Computed values

## CoCeLi2O4 [I-42m, tetragonal]
r2SCAN+U results
Ce 5d electron count per atom (filled states): 1.6
normalized first moment of the occupied Ce 5d projected density of states about the VBM: -3.35 eV
Ce 4f electron count per atom (filled states): 0.9
normalized first moment of the occupied Ce 4f projected density of states about the VBM: -1.79 eV
Co 3d electron count per atom (filled states): 7.2
normalized first moment of the occupied Co 3d projected density of states about the VBM: -2.69 eV

## Nb3TaSe6 [P6322, hexagonal]
r2SCAN results
Ta 5d electron count per atom (filled states): 4.0
normalized first moment of the occupied Ta 5d projected density of states about the VBM: -3.02 eV
Nb 4d electron count per atom (filled states): 4.3
normalized first moment of the occupied Nb 4d projected density of states about the VBM: -3.14 eV
Se 4p electron count per atom (filled states): 4.3
normalized first moment of the occupied Se 4p projected density of states about the VBM: -4.34 eV

## LaNiPN [P4/nmm]
r2SCAN results
P 3p electron count per atom (filled states): 3.2
centre of gravity of the occupied P 3p states with respect to the Fermi energy: -5.28 eV
N 2p electron count per atom (filled states): 4.0
centre of gravity of the occupied N 2p states with respect to the Fermi energy: -4.14 eV

## NbAg2RbSe4 [Ama2, orthorhombic]
r2SCAN+rVV10 results
Rb 4p electron count per atom (filled states): 6.0
normalized first moment of the occupied Rb 4p projected density of states about the VBM: -11.05 eV
Ag 4d electron count per atom (filled states): 9.7
normalized first moment of the occupied Ag 4d projected density of states about the VBM: -3.88 eV
Nb 4d electron count per atom (filled states): 4.1
Se 4p electron count per atom (filled states): 4.6

## PuGaRb2Cl6 [P21/c, monoclinic]
r2SCAN+U results
Pu 5f electron count per atom (filled states): 5.2
normalized first moment of the occupied Pu 5f projected density of states about the VBM: -0.54 eV
Cl 3p electron count per atom (filled states): 5.5
normalized first moment of the occupied Cl 3p projected density of states about the VBM: -2.70 eV

## AlMg3Sr2 [R-3m, rhombohedral]
r2SCAN results
Al 3p electron count per atom (filled states): 3.4
centre of gravity of the occupied Al 3p states with respect to the Fermi energy: -1.67 eV

## Y3Ir2Cu [Pnma]
r2SCAN results
Y 4d electron count per atom (filled states): 2.0
centre of gravity of the occupied Y 4d states with respect to the Fermi energy: -2.49 eV
Ir 5d electron count per atom (filled states): 8.2
centre of gravity of the occupied Ir 5d states with respect to the Fermi energy: -2.48 eV
Cu 3d electron count per atom (filled states): 9.7
centre of gravity of the occupied Cu 3d states with respect to the Fermi energy: -3.47 eV

## Ba6As2PN [P21/c, monoclinic]
r2SCAN+rVV10 results
Ba 5p electron count per atom (filled states): 6.0
normalized first moment of the occupied Ba 5p projected density of states about the VBM: -13.20 eV
As 4s electron count per atom (filled states): 1.8
normalized first moment of the occupied As 4s projected density of states about the VBM: -9.10 eV
As 4p electron count per atom (filled states): 4.8
normalized first moment of the occupied As 4p projected density of states about the VBM: -1.15 eV